reaction Ru(EtCp)(dmpd)* → Ru(dmpd)* + (EtCp)* on Ru(0001) precovered with 5.0 H per nm², 1.59 nm² cell, dmpd: 2,4-dimethylpentadienyl by r2SCAN+rVV10//rev-vdW-DF2 (remark: the same calculation in rev-vdW-DF2 missed its lab check on clean surfaces' barriers; the search may have missed a lower arrangement of the layer; any barrier to entering the layer is left out; DFT didn't follow the whole path; the saddle is mainly another motion than the bond's breaking) => energy of the transition state relative to the gas-phase reactant -0.73 eV
N2H4* → NH2NH* + H* on Mo(110) precovered with 8.0 O/nm², supercell area of 1.12 nm² by r2SCAN+rVV10//rev-vdW-DF2 (remark: the same calculation in rev-vdW-DF2 missed its lab check on clean surfaces' barriers; the barrier may be too high, as the path starts above the reactants' lowest state; any barrier to entering the layer is left out) => energy of the transition state relative to the gas-phase reactant -0.83 eV
the reaction Rh(cod)(Cp)* → Rh(Cp)* + cod* on Rh(111) precovered with 5.7 NH per nm², 1.57 nm² cell, cod: 1,5-cyclooctadiene by RPBE//rev-vdW-DF2 (remark: DFT didn't follow the whole path) => energy of the transition state relative to the gas-phase reactant 3.12 eV
the reaction N2H4* → NH2NH* + H* on Ir(111) precovered with 3.9 NH per nm², 1.03 nm² cell by optB88-vdW//rev-vdW-DF2 (remark: the same calculation in rev-vdW-DF2 missed its lab check on clean surfaces' barriers; the layer has a lower arrangement that the search missed; the search may have missed a lower arrangement of the layer; any barrier to entering the layer is left out) => energy of the transition state relative to the gas-phase reactant -0.44 eV